Computed values

Calculations on O_i near the a-Al2O3/a-In3GaZn2O8 interface (2.3 Å into the amorphous Al2O3 from interface 1, bonded to 2 O at charge +2, bonded to 1 Al + 1 In + 1 Zn at charge -2) with HSE06 (remark: one site in one model; the defect moves or rebonds away from this site; not converged with the cell's size; its depth differs with its charge; this method missed its lab check) yield an effective correlation energy U (charge +1) of 0.34 eV.
Calculations on interstitial O near the interface of amorphous HfO2 on amorphous In2O3 (5.0 Å into the amorphous In2O3 from interface 2, bonded to 2 In + 1 O at charge +2, bonded to 3 In at charge -2) with r2SCAN (remark: one site in one model; includes a wider rearrangement of the stack; the defect moves or rebonds away from this site; not converged with the cell's size; the same calculation in HSE06 missed its lab check) yield an effective correlation energy U (charge -1) of -0.47 eV.